Fe2Pt3 [R-3m], magnetic ordering: ferromagnetic; DFT (LDA); mass density 17.91 g/cc
CdBe3SeTe3 [Pmm2]; DFT-PBEsol; mass density 5.330 g/cc; mean nearest-neighbour distance 2.379 Å; lattice parameter a 4.030 Å; cell length b 8.052 Å; lattice parameter c 5.773 Å; ⟨dNN⟩ (Be site, 4-fold coordination) 2.418 Å
lead scandium niobate (Pb2ScNbO6) [P4/mmm]; DFT-r2SCAN; mass density 7.982 g/cc; mean nearest-neighbour distance 2.145 Å; lattice parameter a 4.062 Å; lattice parameter c 8.171 Å; ⟨dNN⟩ (Pb site, 12-fold coordination) 2.887 Å
cubic perovskite potassium lead tribromide; DFT-r2SCAN; mass density 3.891 g/cc; mean nearest-neighbour distance 3.205 Å; lattice parameter a 5.920 Å; ⟨dNN⟩ (Br site, 2-fold coordination) 2.960 Å
In3AlO6 [R3]; DFT-PBEsol; mass density 6.710 g/cc; mean nearest-neighbour distance 1.996 Å; lattice parameter a 5.337 Å; lattice parameter c 14.07 Å; ⟨dNN⟩ (Al site, 6-fold coordination) 1.950 Å
ferrous oxide (FeO) [R-3m]; DFT-PBEsol; mass density 6.457 g/cc; mean nearest-neighbour distance 2.113 Å; lattice parameter a 2.801 Å; ⟨dNN⟩ (Fe site, 6-fold coordination) 2.113 Å [experiment: a = 4.31 Å (NaCl type, rhombohedrally distorted); FeO (Fm-3m): density 5.8 g/cm³ (293 K)]
PtCo6CuAl8 [Pmmm]; DFT (LDA); mass density 7.419 g/cc; mean nearest-neighbour distance 2.445 Å; lattice parameter a 2.790 Å; cell length b 5.573 Å; lattice parameter c 11.92 Å; ⟨dNN⟩ (Co site, 8-fold coordination) 2.428 Å
LaSbSc2O6 [R32]; DFT-PBEsol; mass density 5.762 g/cc; mean nearest-neighbour distance 2.119 Å; lattice parameter a 5.701 Å; lattice parameter c 13.72 Å; ⟨dNN⟩ (Sc site, 6-fold coordination) 2.087 Å
Zn6AlSb [R-3m]; DFT-PBE; mass density 6.167 g/cc; mean nearest-neighbour distance 2.673 Å; lattice parameter a 4.318 Å; lattice parameter c 27.07 Å; ⟨dNN⟩ (Sb site, 8-fold coordination) 2.912 Å
cubic tin(II) telluride, (001) in-plane biaxial strain of -1%; DFT-PBEsol; mass density 6.736 g/cc; mean nearest-neighbour distance 3.109 Å; shortest center-to-vertex distance in the Sn coordination polyhedron 3.109 Å; longest Sn bond length in the first coordination shell 3.142 Å; lattice strain Δd/d0 of the (001) planes 0.017 % [experiment: unstrained SnTe (rock salt, Fm-3m): density 6.44 g/cm³ (300 K)]
BN [Fm-3m]; rev-vdW-DF2; mass density 3.841 g/cc; mean nearest-neighbour distance 1.750 Å; lattice parameter a 3.501 Å; minimum distance from B to any other atom 1.750 Å [experiment: BN (cubic, F-43m): density 3.48 g/cm³ (theoretical full density)]
AgPtAu2 [P-6m2]; DFT (LDA); mass density 18.10 g/cc; mean nearest-neighbour distance 2.799 Å; lattice parameter a 2.799 Å; lattice parameter c 9.421 Å; ⟨dNN⟩ (Ag site, 12-fold coordination) 2.826 Å